| compound | space group | case | functional | remark | result |
|---|---|---|---|---|---|
| an extra Hf atom in amorphous W36Si14N50 | - | relaxed from the largest voids, mean over sites | DFT-r2SCAN | a learned potential made the glass | Bader charge of Hf (at the easiest hop's saddle) 2.14 e; Bader volume of Hf (at the easiest hop's saddle) 12.7 Å³; magnetic moment of Hf (at the easiest hop's saddle) 0 μB; distance from Hf to its nearest atom (at the easiest hop's saddle) 2.07 Å |
| cubic In2O3 | - | Zn_In–Hf_In center, charge 0, on the In site with 6 O at 2.13 to 2.23 Å and the In site with 6 O at 2.18 Å, atom: Hf with 6 O at 2.03 to 2.19 Å, part of the defect | DFT-r2SCAN | - | Bader charge of Hf (ground state) 2.63 e |
| fluorine-terminated m-HfO2(001) with a bridging F density of 7.6 nm⁻² | - | surface Hf atom (bonded to 4 O and 2 F, and to O of the adsorbate; 1.0 Å below the adsorbate-free surface's top heavy atom) beside intact adsorbed H2O, coverage 0.95 per nm² | r²SCAN on r²SCAN+rVV10 geometries | one of several forms of this termination; the surface is metastable, as it has a lower form | Bader charge of Hf (ground state) 2.68 e; Bader charge of Hf (with the core hole, counting its charge) 2.85 e |
| Ta5N6 | P63/mcm | Hf migration by the interstitial mechanism | DFT-r2SCAN | - | Bader charge of Hf (at the transition state) 2.14 e; magnetic moment of Hf (at the transition state) 0 μB; relaxation volume (at the transition state) 16.1 Å³; shortest Hf-N distance (at the transition state) 1.99 Å |
| ordered Hf0.5Zr0.5O2 | Pc, No. 7 | point defect Pt_Hf, polar orthorhombic phase, Hf and Zr in alternate (001) planes, charge -4, atom: Hf with 7 O at 2.10 to 2.38 Å and 1 Pt at 2.61 Å, 2.6 Å from the defect | DFT-r2SCAN | - | Bader charge of Hf (ground state) 2.55 e; change in the Bader charge of Hf (from the perfect crystal) -0.11 e |
| m-HfO2(010) sandwiched by Pt(111) electrodes | - | Hf atom (bonded to 4 O at 1.97 to 2.08 Å, 1 Pt at 2.67 Å and 1 N at 2.74 Å; bonded to the added N; 2.5 Å into the monoclinic HfO2(010) from the electrode's outer plane) at interstitial N (1.2 Å outside the electrode's outer plane) in a stack | DFT-r2SCAN | one small model of the interface | Bader charge of Hf (ground state) 2.59 e; gain of electrons on the atom with a core hole (in the bands within about 1 eV of the Fermi level) 0.16 |
| Ru | P6_3/mmc, No. 194 | (0001) cleavage through a layer of substitutional Hf on Ru sites, 3.95 Hf per nm² or 1 per 4 primitive cells of the plane, neutral cell, cut between atomic planes 2.13 Å apart, with Hf on the relaxed surface after cleaving | DFT-r2SCAN | - | Bader charge of Hf 1.48 e; shortest Hf-Ru distance 2.72 Å; height of Hf above the outermost host atom 0.29 Å |
| hafnium interstitial in amorphous Ru37Ta37N26 | - | relaxed from the largest voids, mean over sites | DFT-r2SCAN | a learned potential made the glass | Bader charge of Hf (at rest) 1.96 e; Bader volume of Hf (at rest) 11.4 Å³; magnetic moment of Hf (at rest) 0 μB; distance from Hf to its nearest atom (at rest) 2.08 Å |
| zircon-type HfSiO4 | - | Al_Si–Al_Si center, charge 0, atom: Hf with 7 O at 2.04 to 2.19 Å, 3.2 Å from the defect | DFT-r2SCAN | - | Bader charge of Hf (ground state) 2.71 e; change in the Bader charge of Hf (from the perfect crystal) -0.03 e |
| Ir1 O2 | P4_2/mnm, No. 136 | point defect Hf_Ir | DFT-r2SCAN | - | Bader charge of Hf 2.73 e; magnetic moment of Hf 0 μB; relaxation volume 5.9 Å³; shortest Hf-O distance 2.03 Å |
| monoclinic HfO2(001) between TaN(001) electrodes | - | Hf atom (bonded to 1 H at 1.97 Å and 5 O at 1.99 to 2.26 Å; bonded to the added H; 3.2 Å into the monoclinic HfO2(001) from the electrode's outer plane) at interstitial H (1.8 Å into the monoclinic HfO2(001) from the electrode's outer plane) in a stack | DFT-r2SCAN | one small model of the interface; the stack has a lower, rebuilt form | Bader charge of Hf (ground state) 2.64 e; gain of electrons on the atom with a core hole (in the bands within about 1 eV of the Fermi level) 0.80 |
| hydroxylated monoclinic ZrO2(-111), with 2.3 terminal OH, 2.3 bridging OH and 2.3 H2O per nm² | - | Hf atom (in C9H24HfN3; bonded to 3 N, and to 3 O of the surface) of the adsorbed product of the step O-H* + Hf(NEtMe)4 → O-Hf(NEtMe)3* + HNEtMe, coverage 0.75 per nm² | r²SCAN on r²SCAN+rVV10 geometries | the product may have lower forms | Bader charge of Hf (ground state) 2.53 e; Bader charge of Hf (with the core hole, counting its charge) 2.56 e; adsorbate's gain of Bader electrons with the core hole (which overstates the charge transfer) 0.34 |
| hexagonal GeO2 | - | Va_Ge–Hf_Ge center, charge 0, atom: Hf with 5 O at 1.94 to 2.74 Å, part of the defect | DFT-r2SCAN | - | Bader charge of Hf (ground state) 2.63 e |
| silicon (100) surface in the 2×1 reconstruction with one chlorine atom bonded to each dimer atom | - | Hf atom (in C13H17HfO; bonded to O and 10 C, and to Cl of the surface) of reacted Hf(MeCp)2Me(OMe) (split into C13H17ClHfO (with Cl from the slab, with no bond to the surface) and CH3 (on Si)), coverage 0.42 per nm² | r²SCAN on r²SCAN+rVV10 geometries | other products may be lower | Bader charge of Hf (ground state) 2.25 e; Bader charge of Hf (with the core hole, counting its charge) 2.18 e; adsorbate's gain of Bader electrons with the core hole (which overstates the charge transfer) 0.20 |